First-principles data

| Compound | Space group | Case | Theory | Remark | Result |
|---|---|---|---|---|---|
| C14 Laves phase SmRu2 (10-10) | - | Sm2Ru-terminated, with 2 Ru beneath | r²SCAN | 4f moments left out | local magnetic moment of the topmost Ru atoms 0.74 Bohr magnetons |
| Ni3Mo2O8(SeO3) | #2 | (0 1 0) surface plane, Ni3O8-terminated, with 2 Mo beneath | r2SCAN+U | - | local magnetic moment of the topmost Ni atoms 1.69 Bohr magnetons |